Compound & Case & Method & Remark & Result \\
\hline
clean W(110) surface & (cyclopentadienyl)tris(dimethylamido)zirconium adsorbed on a full inhibitor layer of (dimethylamino)trimethylsilane (bound by SiMe3(NMe2) → SiC5H14N* + ½ H2; 2.0 per nm²), less one molecule per cell,, supercell area 1.48 nm², p_gas = 10 Pa & transition-state theory on r²SCAN+rVV10 & not checked against measurements; with estimated vibrations & log10 θeq of the intact molecule at 250 °C, neglecting reactions 0.0 \\
amorphous SiO2 with 4.1 OH/nm² & bis(cyclopentadienyl)dihydridomolybdenum adsorbed on a full inhibitor layer of acetic acid (bound by AcOH + OH* → C2H3O2* + H2O; 3.4 per nm²), less one molecule per cell,, 1.45 nm² periodic slab model & r²SCAN+rVV10 & one patch of a glass that a learned potential made; the slab has a lower form & minimum H(molecule)–O(inhibitor) distance 2.50 Å; vertical position of the precursor's Mo atom relative to the topmost non-hydrogen atom of the unperturbed layer, positive above 0.7 Å; net molecular charge in the adsorbed state (Bader partitioning) 0.02 e \\
clean Ru(0001) surface & reaction [C5H14NSi]* + HfCp(NMe2)3 → NMe2* + [C5H14NSi]Hf(C5H5)(NMe2)2* (HfCp(NMe2)3 = (cyclopentadienyl)tris(dimethylamido)hafnium) at a full inhibitor layer of (dimethylamino)trimethylsilane (bound by SiMe3(NMe2) → SiC5H14N* + ½ H2; 1.9 per nm²), supercell area 1.57 nm², p_gas = 10 Pa & transition-state theory on r²SCAN+rVV10 & not checked against measurements; from a constrained structure, not a true saddle; with estimated vibrations & common logarithm of the forward reaction rate coefficient (per second, from the adsorbed state) at 250 °C -20.6 \\
model native oxide of Cu: Cu2O(100), bridging OH coverage 5.6 per nm² & reaction [C2H5O]* + HfCl4 → Cl* + [C2H5O]HfCl3 at a full inhibitor layer of ethanol (bound by EtOH + OH* → C2H5O* + H2O; 5.6 per nm²), less one molecule per cell,, 1.43 nm² periodic slab model & rev-vdW-DF2//r²SCAN+rVV10 & not checked against measurements; from a constrained structure, not a true saddle; the top may be a constrained point on the way into the layer & apparent barrier (transition state vs. separated reactants) 0.18 eV \\
distorted bare cubic TaN(100) surface & tetrakis(dimethylamido)hafnium adsorbed on a full inhibitor layer of bis(dimethylamino)dimethylsilane (bound by SiMe2(NMe2)2 → SiC4H12N* + C2H6N*; 1.3 per nm²), less one molecule per cell,, 1.54 nm² periodic slab model & r²SCAN+rVV10 & not checked against measurements; its electronic state is in doubt; the ideal slab's distortion is peculiar to this cell & molecular E_ads, negative for exothermic adsorption -3.77 eV \\
amorphous Ta2O5 with 4.7 OH/nm² & reaction MoCl5 → MoCl4* + Cl* at a full inhibitor layer of ethanol (bound by EtOH + OH* → C2H5O* + H2O; 4.7 per nm²), supercell area 1.27 nm², p_gas = 10 Pa & transition-state theory on optB88-vdW//r²SCAN+rVV10 & not checked against measurements; an unconfirmed saddle; in the adsorbed product the ligand only bridges to the surface; one patch of a glass that a learned potential made; the product can fall back, so it assumes a further step that takes 1 s; the slab has a lower form; with estimated vibrations & log10 of the net rate per site in s⁻¹ at 550 °C, ignoring competing reactions -12.7 \\
amorphous Al2O3 bearing 7.2 fluorine atoms per square nanometer & tricarbonyl(trimethylenemethane)ruthenium adsorbed on a full inhibitor layer of (dimethylamino)trimethylsilane (bound by SiMe3(NMe2) → SiMe3(NMe2)*; 0.9 per nm²), supercell area 1.11 nm², p_gas = 10 Pa & transition-state theory on rev-vdW-DF2//r²SCAN+rVV10 & not checked against measurements; one patch of a glass that a learned potential made; the slab has a lower form; with estimated vibrations & log10 θeq of the intact molecule at 250 °C, neglecting reactions -7.4 \\
bare Co(0001) & reaction CoCp2 → Co(C5H5)* + C5H5* (CoCp2 = bis(cyclopentadienyl)cobalt) at a full inhibitor layer of butanethiol (bound by BuSH → C4H9S* + ½ H2; 6.1 per nm²), less one molecule per cell,, 1.47 nm² cell, gas at 10 Pa & transition-state theory on r²SCAN+rVV10 & not checked against measurements; a surface atom is drawn up, over an unknown barrier; from a constrained structure, not a true saddle; the inhibitors move aside, over an unknown barrier; with estimated vibrations & lg(A/s⁻¹) for the forward reaction of the adsorbed reactant, T = 250 °C 11.2; common logarithm of the forward reaction rate coefficient (per second, from the adsorbed state) at 250 °C -27.4 \\
clean Cu(111) surface & reaction [C6H6N]* + RuCpEt(CO)2 → Et* + [C6H6N]Ru(C5H5)(CO)2 (RuCpEt(CO)2 = dicarbonyl(cyclopentadienyl)(ethyl)ruthenium) at a full inhibitor layer of aniline (bound by aniline → C6H6N* + ½ H2; 5.4 per nm²), supercell area 1.48 nm², p_gas = 10 Pa & transition-state theory on rev-vdW-DF2//r²SCAN+rVV10 & not checked against measurements; a surface atom is drawn up, over an unknown barrier; an inhibitor lifts off the surface, over an unknown barrier; from a constrained structure, not a true saddle; with estimated vibrations & common logarithm of the forward reaction rate coefficient (per second, from the adsorbed state) at 250 °C -18.7 \\
uncovered Cu(111) versus amorphous HfO2 with a surface density of 6.7 F per nm² & initial uptake of methoxo(methyl)bis(methylcyclopentadienyl)hafnium with no inhibitor, at 10 Pa precursor & transition-state theory on optB88-vdW//r²SCAN+rVV10 (no better than guessing on published processes) & r2SCAN+rVV10 missed its lab check on sticking probabilities; first steps on ideal surfaces, not a film's selectivity; one patch of a glass that a learned potential made; the limits are for a further step that takes 1 s or no time; the slab has a lower form; this approach missed its lab check on selectivity; uptake on Cu(111) may be too high; uptake on fluorinated HfO2 is rough & lower limit of the decimal logarithm of the uptake rate on Cu(111) relative to that on fluorine-treated HfO2 at 150 °C -10.3; lower limit of the decimal logarithm of the uptake rate on Cu(111) relative to that on fluorine-treated HfO2 at 250 °C -9.7; lower limit of the decimal logarithm of the uptake rate on Cu(111) relative to that on fluorine-treated HfO2 at 350 °C -9.2; upper bound on log10 of the ratio of the uptake rate on Cu(111) to that on fluorinated HfO2 at 150 °C -2.1; upper bound on log10 of the ratio of the uptake rate on Cu(111) to that on fluorinated HfO2 at 250 °C 3.1; upper bound on log10 of the ratio of the uptake rate on Cu(111) to that on fluorinated HfO2 at 350 °C 4.7 \\
amorphous HfO2 with 6.7 OH per nm² & reaction [C5H7O2]* + Hf(MeCp)2Me2 → Me* + [C5H7O2]Hf(MeCp)2Me* (Hf(MeCp)2Me2 = dimethylbis(methylcyclopentadienyl)hafnium) at a full inhibitor layer of acetylacetone (enol) (bound by Hacac + OH* → C5H7O2* + H2O; 3.3 per nm²), 1.19 nm² cell & r²SCAN+rVV10 & not checked against measurements; from a constrained structure, not a true saddle; one patch of a glass that a learned potential made & apparent barrier (transition state vs. separated reactants) 2.22 eV; activation energy from the adsorbed state 2.92 eV \\
molybdenum (110) surface with an ordered (2×1) oxygen adlayer in three-fold hollows at half-monolayer coverage & MoO2Cl2 adsorbed on a full inhibitor layer of aniline (bound by aniline → C6H6N* + ½ H2; 3.9 per nm²), less one molecule per cell,, supercell area 1.82 nm², p_gas = 10 Pa & transition-state theory on r²SCAN+rVV10 & not checked against measurements; with estimated vibrations & log10 θeq of the intact molecule at 400 °C, neglecting reactions 0.0 \\